Crystal & System & Method & Remark & Result \\
\hline
stepped silicon (001)-(2×1) surface, rebonded SB edge structure, all other surface sites capped by H & reaction NH3(g) → NH2* + H* (dissociative adsorption) at the two atoms of the upper terrace's last dimer (bare Si and bare Si), surface supercell of 4.73 nm² & transition-state theory on RPBE//r2SCAN+rVV10 & r2SCAN+rVV10 missed its lab check on barriers & common logarithm of the barrier-crossing frequency per free site, in s⁻¹, from the gas at 1 Torr and 400 °C 3.4; common logarithm of the barrier-crossing frequency per free site, in s⁻¹, from the gas at 1 Torr and 600 °C 3.2; common logarithm of the barrier-crossing frequency per free site, in s⁻¹, from the gas at 1 Torr and 800 °C 3.1; common logarithm of the barrier-crossing frequency per free site, in s⁻¹, from the gas at 1 Torr and 1000 °C 3.0; log10 of the surface reaction rate constant in s⁻¹, starting from the adsorbed state, at 400 °C 8.7; log10 of the surface reaction rate constant in s⁻¹, starting from the adsorbed state, at 600 °C 9.7 \\
(101) surface of α-cristobalite SiO$_2$ with a single-silanol density of 4.9 nm⁻² & etch step (*O)3Si(OCH3) + HCl(g) → (*O)2SiCl(OCH3) + *OH (HCl breaking the Si-O back bond), in-plane cell area of 1.63 nm² & transition-state theory on r2SCAN+rVV10 & this method missed its lab check on barriers & log10 of the elementary-step rate per free surface site in s⁻¹ from the gas at p = 1 Torr and T = 25 °C -19.0; log10 of the elementary-step rate per free surface site in s⁻¹ from the gas at p = 1 Torr and T = 250 °C -9.8; log10 of the elementary-step rate per free surface site in s⁻¹ from the gas at p = 1 Torr and T = 600 °C -4.9; log10 k (k in s⁻¹, reaction from the adsorbed state, 25 °C) -16.8; log10 k (k in s⁻¹, reaction from the adsorbed state, 250 °C) -4.2; log10 k (k in s⁻¹, reaction from the adsorbed state, 600 °C) 2.5 \\
otherwise H-covered Si(001)-2×1 & reaction GeCl4(g) → GeCl3* + Cl* (dissociative adsorption) at the two atoms of one dimer (bare Ge and bare Ge), 2.36 nm² cell & transition-state theory on r2SCAN+rVV10 & this method missed its lab check on barriers & common logarithm of the barrier-crossing frequency per free site, in s⁻¹, from the gas at 1 Torr and 400 °C 2.8; common logarithm of the barrier-crossing frequency per free site, in s⁻¹, from the gas at 1 Torr and 600 °C 2.6; common logarithm of the barrier-crossing frequency per free site, in s⁻¹, from the gas at 1 Torr and 800 °C 2.5; common logarithm of the barrier-crossing frequency per free site, in s⁻¹, from the gas at 1 Torr and 1000 °C 2.4; log10 of the surface reaction rate constant in s⁻¹, starting from the adsorbed state, at 400 °C 10.8; log10 of the surface reaction rate constant in s⁻¹, starting from the adsorbed state, at 600 °C 11.2 \\